First-principles data

RPBE at r2SCAN's lattice predicts that an interstitial hydrogen atom in cubic zinc selenide (-1 charge state, C_2v configuration) (remark: the structure may be metastable in r2SCAN) has a mean distance from H to 2 Zn neighbours (for the defect's H, 64-site cell, one k-point) of 1.769 Å.